Within GFN1-xTB (tight binding), NbWMo₂S₈ in Pmm2 is found to have a density of electronic states g(E) within roughly 0.4 eV on either side of the Fermi level of 0.322 states/eV per atom.
Within rSCAN, Al₈AsP₃Sb₄ in R3m is found to have a me* of 0.27 m0.